First-principles data

According to DFT-r2SCAN, the (21-30) surface of Hf3W2Si3B (space group P63/mcm) has a WF of 4.43 eV.

According to DFT-r2SCAN, the (100) face of half-Heusler MgAuSn has a WF of 4.28 eV.

At the DFT-PBEsol level, the (01$\bar{1}$8) face of Ge$_2$Te$_3$ (space group R$\bar{3}$m) shows a WF of 4.84 eV.

According to DFT-r2SCAN, the (01$\bar{1}$3) face of Hg$_2$In$_4$Pb$_3$ (space group P$\bar{3}$m1) has a WF of 3.87 eV.

According to DFT-r2SCAN, the (100) surface of TiNbO4 (space group I-4m2) has a WF of 3.52 eV.

According to DFT-r2SCAN, the (11$\bar{2}$0) face of LiHf$_2$Ta$_3$P$_6$ (space group P6$_3$/mcm) has a WF of 3.74 eV.

At the DFT-r2SCAN level, the (103) face of Th$_3$RuAsO$_5$ (space group P4/nmm) shows a WF of 3.00 eV.

According to DFT-r2SCAN, the (11-20) surface of Cu11Zn4GeSe16 (space group R3m) has a WF of 5.64 eV.